Computed values

Crystal & Symmetry & Method & ΔH$_{mix}$ relative to Rb$_{2}$CdSnTe$_{4}$ (I$\bar{4}$2m) and Cs$_{2}$CdSnTe$_{4}$ (I$\bar{4}$2m) [meV/atom] \\
\hline
CsRbCdSnTe$_{4}$ & I222, orthorhombic & HSE06 & 2.715 \\